When a VP (10-10) contact to CdTe (110) is calculated with r2SCAN+rVV10 with HSE06 band edges (remark: this method failed a lab check: a barrier's change between two metals on one substrate), the n-SBH is 0.367 eV and the p-SBH is 0.924 eV.
We ran r2SCAN+rVV10 with HSE06 band edges on Ti (0001) in contact with BaF2 (111) (fluorite structure) and found that its n-SBH is 1.81 eV.
When P21/m MoTe2(001) on P42/nmc ZrO2(101) is calculated with r2SCAN+rVV10 with HSE06 band edges (remark: this method failed a lab check: a barrier's change between two metals on one substrate), the n-SBH is 2.66 eV and the p-SBH is 3.03 eV.
We ran r2SCAN+rVV10 with HSE06 band edges on a VTc (111) contact to cubic HfO2 (111) (remark: this method failed a lab check: a barrier's change between two metals on one substrate) and found that its n-SBH is 1.82 eV and its p-SBH is 3.61 eV.
We ran r2SCAN+rVV10 with HSE06 band edges on a ZrIr3 (111) contact to Sr3SiO5 (110) (remark: this method failed a lab check: a barrier's change between two metals on one substrate) and found that its n-SBH is 3.61 eV and its p-SBH is 2.00 eV.
When a VN (100) contact to As2Se3 (010) is calculated with r2SCAN+rVV10 with HSE06 band edges (remark: this method failed a lab check: a barrier's change between two metals on one substrate), the n-SBH is 0.629 eV and the p-SBH is 1.34 eV.
When a TaO2 (100) contact to Si2N2O (010) is calculated with r2SCAN+rVV10 with HSE06 band edges (remark: this method failed a lab check: a barrier's change between two metals on one substrate), the n-SBH is 3.92 eV and the p-SBH is 2.73 eV.
When CaSi on GaSb(001) is calculated with r2SCAN with HSE06 band edges (remark: this method failed a lab check: a barrier's change between two contacts on one III–V crystal; this method failed a lab check: a barrier's change between two nitrides or other such compounds on Si or Ge), the n-SBH is 0.0527 eV and the p-SBH is 0.485 eV.